Calculated properties

Within r²SCAN+rVV10, a cadmium-for-copper substitution in stannite copper iron tin sulfide (substitution level 1/8) (remark: not the ground state) is found to have a net spin magnetization integrated over the cell of 15.09 μ_B and a largest atomic spin magnetic moment of 3.272 μ_B.
A tellurium-for-selenium substitution in a sheet of MgPSe₃ (substitution level 1/24) was studied in HISS, where its electron affinity (EA) equals 3.41 eV.
A (110) film of Cs2NaScH6 (about 9 Å thick, with I for the outermost H) was studied in mBEEF, where its N(E) within ~0.2 eV of E_F equals 0.344 states/eV per atom.
Cd substituting for Mg in MgLaPd4In2 (R-3m) (1 in 4) was studied in PBEsol, where its energy of substitution equals 0.80 eV.